Computed values

At the RPBE on r2SCAN geometries level, the recoil ejection of Br from the surface of β-Si3N4(0001) with 6.0 NH2 and 6.0 NH per nm², then modified (NH2 replaced by Br: 0.7 per nm²) (Br recoil perpendicular to and away from the surface, site 0.28 Å below the outermost atom, 1 Br–Si surface bond, cell area 1.50 nm², 0 K) (remark: not checked against measurements) shows a rigid dissociation energy for loss of neutral Br (no atoms relaxed) of 3.88 eV.
According to r2SCAN meta-GGA, the recoil ejection of Br from the surface of initially bare Ge(100), with buckled dimers (p(2×2)), then modified (added HBr: 4.7 per nm²) (kick along the outward normal to the Br atom, which has 1 Br-Ge bond to the surface and is outermost, 1.28 nm² cell at 0 K) (remark: this method missed its lab check on differences between elements' cohesive energies) has a rigid dissociation energy for loss of neutral Br (no atoms relaxed) of 3.30 eV.
According to r2SCAN+rVV10 on r2SCAN geometries, the recoil ejection of Hf from the surface of reconstructed m-HfO₂(001) (initially bare) with 2.8 O→S substitutions per nm² (kick along the outward normal to Hf, 4 Hf-O and 2 Hf-S bonds to the surface, 1.16 Å below the highest atom, 1.06 nm² cell at 0 K) (remark: not checked against measurements) has a rigid dissociation energy for loss of neutral Hf (no atoms relaxed) of 22.22 eV.
At the r2SCAN+rVV10 on r2SCAN geometries level, the recoil ejection of Mg from the surface of MgO(100), initially bare, with O swapped for 2 F at 11.4 nm⁻² (Mg atom 0.45 Å below the topmost atom, with 5 Mg-F bonds to the surface, recoil along the outward surface normal, 1.41 nm² cell, 0 K) (remark: not checked against measurements) shows a rigid dissociation energy for loss of neutral Mg (no atoms relaxed) of 14.05 eV.
According to RPBE on r2SCAN geometries, the recoil ejection of Ti from the surface of bare TiN(111), ending in Ti (topmost Ti, bonded to 3 N atoms of the slab, initial velocity along the outward normal, 0.93 nm² supercell, T = 0 K) (remark: not checked against measurements; the free atom's calculated spin isn't the real one's) has a rigid dissociation energy for loss of neutral Ti (no atoms relaxed) of 6.44 eV.
At the PBEsol on r2SCAN geometries level, the recoil ejection of H from the surface of Si(100)-(2×1):NH₂,H (one NH₂ and one H per dimer, same-side NH₂ ordering along the row) (H recoil perpendicular to and away from the surface, site 0.89 Å below the outermost atom, 1 H–Si surface bond, cell area 1.18 nm², 0 K) (remark: the same calculation in r2SCAN missed its lab check on differences between elements' cohesive energies) shows a rigid dissociation energy for loss of neutral H (no atoms relaxed) of 3.49 eV.
According to r2SCAN meta-GGA, the recoil ejection of HCl from the surface of α-cristobalite SiO₂(101) with a single-silanol density of 4.9 nm⁻², plus 4.9 HCl/nm² (1.63 nm² cell at 0 K, HCl (no covalent bonds to the surface, H 0.34 Å under the highest atom) kicked as a whole along the outward normal) (remark: not checked against measurements) has a frozen-fragment dissociation energy for loss of neutral HCl of 0.60 eV.
At the PBEsol on r2SCAN geometries level, the recoil ejection of MoN from the surface of pristine Mo(100) after an uptake of 1.3 N atoms nm⁻² (kick along the outward normal to the group MoN as a whole with ligands that it shared with its neighbours, which has 9 Mo-Mo and 4 N-Mo bonds to the surface and whose Mo lies 0.60 Å below the highest atom, 0.79 nm² cell at 0 K) (remark: the same calculation in r2SCAN missed its lab check on differences between elements' cohesive energies) shows a frozen-fragment dissociation energy for loss of neutral MoN of 12.66 eV.